{"compound": "As1 La2 Sb1", "system": "(110) surface slab, thickness ≈ 9 Å, indexed as {100} in the underlying cubic cell, Sc substituted for the outermost La", "method": "GGA-PBEsol", "mean distance to the closest neighbouring atom [Å]": 2.887, "vertical distance between the top and bottom atoms [Å]": 6.294, "first-neighbor distance from a substitutional site to the film's host atoms [Å]": 2.649}
{"compound": "Ga4AlAs5", "space_group": "I-4", "system": "(100) surface, 4.5 Å film", "method": "GGA-PBEsol", "mean distance to the closest neighbouring atom [Å]": 2.471, "slab thickness between the outermost nuclei [Å]": 3.890, "shortest nearest-neighbor distance [Å]": 2.426}
{"compound": "Al1 In1 La1", "space_group": "P6̄m2", "system": "(112̄0) surface, d_slab = 7.1 Å", "method": "GGA-PBEsol", "mean distance to the closest neighbouring atom [Å]": 2.957, "slab thickness between the outermost nuclei [Å]": 5.047, "shortest nearest-neighbor distance [Å]": 2.741}
{"compound": "In2 O5 Sr2", "system": "(100) surface slab, thickness t ≈ 14 Å (ordered-cell indices), Ca substitution at the outermost Sr sites", "method": "GGA-PBEsol", "mean distance to the closest neighbouring atom [Å]": 2.222, "vertical distance between the top and bottom atoms [Å]": 12.29, "first-neighbor distance from a substitutional site to the film's host atoms [Å]": 2.440}